Calculated properties

When polar orthorhombic (Pca21) ZrO2 with Gd on 12.5% of the cation sites and F on 6.25% of the anion sites (stress-free, one quasi-random Zr28Gd4O60F4 cell, single domain, axis 1 the long one and 3 along the polarization as counted from fluorite) is calculated with r²SCAN (remark: not checked against measurements), the stiffness matrix element C44 is 78 GPa, the stiffness matrix element C55 is 74 GPa and the stiffness matrix element C66 is 104 GPa.
We ran LC-ωPBE-D3(BJ)/SMD//B3LYP-D4 on the aqueous cleavage of the Si-F bond of Si(SiH3)3-F (a cluster model of silicon after a halogen's etch) by water (helped by F⁻) (3 further explicit waters, etchant at 1 mol/L, associative path) (remark: this method missed its lab check) and found that its ΔG(separated reactants → reactant complex) at 25 °C is 26.1 kJ mol⁻¹, its ΔG‡(TS1) relative to separated reactants (Si–O formation + 2 H transfers, 25 °C) is 49.4 kJ mol⁻¹, its G(adduct intermediate) − G(separated reactants) at 25 °C is 43.7 kJ mol⁻¹, its Gibbs energy of the Si–F cleavage transition state (TS2) at 25 °C measured from the reactants at infinite separation is 55.9 kJ mol⁻¹ and its Gibbs free energy change from the separated reactants to the product complex at 25 °C is 17.8 kJ mol⁻¹.
When the gas-phase dissociative ionization e⁻ + SO(OH) → SO + OH⁺ + 2 e⁻ is calculated with r²SCAN-D4//ωB97X-D3(BJ) (remark: not checked against measurements), the thermochemical threshold E_th(0 K) is 15.81 eV.
When tetrakis(dimethylamido)hafnium adsorbed on a full inhibitor layer of ethanol (bound by EtOH + OH* → C2H5O* + H2O; 5.9 per nm²) on amorphous HfO2 surface bearing 6.7 OH groups per nm² (surface cell area 1.19 nm², p = 10 Pa) is calculated with transition-state theory on ωB97M-V//r²SCAN+rVV10 (remark: not checked against measurements; one patch of a glass that a learned potential made; with estimated vibrations), the base-10 logarithm of the equilibrium fractional coverage of the intact adsorbate at 250 °C, without reactions is -6.7.
When SiI4 adsorbed on β-Si3N4(0001) with 6.0 NH2 and 6.0 NH per nm² (coverage 0.67 per nm², intact) is calculated with r²SCAN+rVV10, the Q_Bader(adsorbate), net is 0.01 e and the vacuum level shift upon adsorption is 0.22 eV.
When the reaction O-H* + TiCl4 → O-TiCl3* + HCl (first ligand exchange) on m-ZrO2(-111) surface hydroxylated with 4.5 bridge-bonded OH per nm² (1.33 nm² slab cell) is calculated with r²SCAN+rVV10 (remark: not checked against measurements), the precursor-state adsorption energy before reaction (negative = bound) is -2.87 eV, the energy of the separated products relative to the separated reactants is -1.94 eV, the reaction energy to the adsorbed product state, referenced to the separated reactants, before desorption is -2.39 eV and the product desorption energy is 0.45 eV.
We ran HSE06 on InPdY [P-62m] (structure optimized with r2SCAN) and found that its average carrier speed at the Fermi level is 5.51 ×10⁵ m/s.
When the reaction [C2H3O2]* + AlMe3 → Me* + [C2H3O2]AlMe2* (AlMe3 = trimethylaluminium) at a full inhibitor layer of acetic acid (bound by AcOH → C2H3O2* + ½ H2; 7.6 per nm²) on bare (0001) face of ruthenium (surface cell area 1.57 nm², p = 10 Pa) is calculated with transition-state theory on optB88-vdW//r²SCAN+rVV10 (remark: not checked against measurements; a chelated product may be lower; the product can fall back, so it assumes a further step that takes 1 s; with estimated vibrations), the common logarithm of the net per-site reaction rate in s⁻¹ at 150 °C, competition from other reactions ignored is -12.6, the common logarithm of the net per-site reaction rate in s⁻¹ at 250 °C, competition from other reactions ignored is -10.4 and the common logarithm of the net per-site reaction rate in s⁻¹ at 350 °C, competition from other reactions ignored is -8.9.
We ran LAK on r²SCAN geometries on a Zn atom (bonded to 4 O; 3.94 Å from the defect) at interstitial H (charge -1; as a hydroxyl; nearest metals Zn at 2.3 Å, In at 2.5 Å, Ga at 2.6 Å, In at 2.8 Å and In at 3.4 Å) in amorphous In-Ga-Zn-O (In:Ga:Zn = 3:2:1) (remark: such values missed their lab check; a learned potential made the glass; it may ionize in a larger cell; metals trap two of the electrons, and in HSE06 such forms are almost never as stable as charge +1; the sign means little, as η is near 1) and found that its ⁶⁷Zn quadrupolar coupling constant C_Q is 34.9 MHz.
We ran PBEsol on HSE06+D3(BJ) geometries on the mean line of the regular W atoms inside the monolayer WSe2 in a stack of amorphous HfO2/monolayer WSe2 stack (remark: one small model of the interface) and found that its std. dev. over atoms of the initial-state W 4f BE shift is 0.06 eV.
When the gas-phase dissociative ionization e⁻ + Ga(tBu) → Ga⁺ + tBu + 2 e⁻ is calculated with B2GP-PLYP-D3(BJ)//ωB97X-D3(BJ) (remark: not checked against measurements), the thermochemical threshold E_th(0 K) is 8.15 eV.
We ran r²SCAN+rVV10 on a 5-atom Au cluster on bare TaC(100) (unreacted with the surface) (remark: this method missed its lab check; a larger cell may hold a lower, longer shape) and found that its energy of the heaped or upright form less the flat-lying form is 0.06 eV.
When an O atom (neighbours Ga at 1.87 Å (which has 5 O), Zn at 1.91 Å (4 O), In at 2.10 Å (5 O); 2.56 Å from the defect) at interstitial H (charge -1; as H on metal; nearest metals Zn at 1.6 Å, In at 2.0 Å, Zn at 2.5 Å, Zn at 2.5 Å and Ga at 3.0 Å) in amorphous InGaZnO4 is calculated with LAK on r²SCAN geometries (remark: such values missed their lab check; a learned potential made the glass; usually not the lowest form at this charge), the electric quadrupole coupling constant C_Q of the O-17 nucleus is 4.04 MHz and the asymmetry parameter of the nuclear quadrupole interaction is 0.79.
When an O atom (bonded to 3 In and 1 Ga at 1.96 to 2.27 Å) in amorphous In-Ga oxide (In:Ga = 2:1) (defect-free, quenched sample 2) is calculated with LAK on r²SCAN geometries (remark: such values missed their lab check; a learned potential made the glass), the electric quadrupole coupling constant C_Q of the O-17 nucleus is -2.31 MHz.
We ran harmonic transition-state theory on RPBE//rev-vdW-DF2 on the surface reaction cyclo[CH(CH2CH3)CH2CH2CH2CH2CH2](ads) → cyclo[C(CH2CH3)CH2CH2CH2CH2CH2](ads) + H(ads) on Mo(111) (remark: the reactant is unbound in this method, so this means little) and found that its log10 of the rate constant of the forward reaction in s⁻¹ at 200 °C is 3.7, its log10 of the rate constant of the forward reaction in s⁻¹ at 300 °C is 5.2 and its log10 of the rate constant of the forward reaction in s⁻¹ at 400 °C is 6.3.
When the reaction Hf-O-H* + TiCl4 → Hf-O-TiCl3* + HCl (next cycle's ligand exchange; following O-H* + HfCl4 → O-HfCl3* + HCl and then O-HfCl3* + H2O → O-HfCl2(OH)* + HCl and then O-HfCl2(OH)* + H2O → O-HfCl(OH)2* + HCl and then O-HfCl(OH)2* + H2O → O-Hf(OH)3* + HCl; the grafted Hf is bonded to one O and one OH of the surface) on α-cristobalite SiO2(101) with 4.9 single silanols per nm² (1.63 nm² cell) is calculated with r²SCAN+rVV10 (remark: other bonds change too), the zero-point vibrational correction to E_a, from the start of the path is -0.14 eV, the ZPE contribution to the saddle-point energy relative to the separated reactants is -0.10 eV and the ZPE contribution to the overall reaction energy, with reactants and products both at infinite separation is -0.11 eV.